Simulation summary

## TiN(111) with a complete NH monolayer at the would-be N positions, F atom (bonded to Ti of the surface) of reacted NF3 (split into F2HN (with H from the slab, with no bond to the surface) and F (on Ti)), coverage = 1.08/nm2
r2SCAN on r2SCAN+rVV10 geometries results
remark: an idealized termination; other products may be lower
ground-state Bader charge of F: -0.67 e
Bader charge on core-ionised F, counting the hole's positive charge: 0.02 e
number of electrons gained by the adsorbate on core-hole formation from Bader analysis, which overestimates the charge transfer: 0.33

## bare GaAs(110), F atom (bonded to B; F-B 1.38 Å; one of 2 alike) of intact adsorbed BF3, coverage 0.74 per nm²
r2SCAN on r2SCAN+rVV10 geometries results
ground-state Bader charge of F: -0.87 e
Bader charge on core-ionised F, counting the hole's positive charge: -0.06 e
number of electrons gained by the adsorbate on core-hole formation from Bader analysis, which overestimates the charge transfer: 0.33

## fluorinated m-HfO2(001) with 7.6 bridging F/nm², surface F atom (bonded to 2 Hf, and to Hf of the adsorbate; 0.1 Å above the adsorbate-free surface's top heavy atom) beside intact adsorbed Hf(NMe2)4, coverage = 0.95/nm2
r2SCAN on r2SCAN+rVV10 geometries results
remark: one of several forms of this termination; the surface is metastable, as it has a lower form
ground-state Bader charge of F: -0.78 e
Bader charge on core-ionised F, counting the hole's positive charge: -0.05 e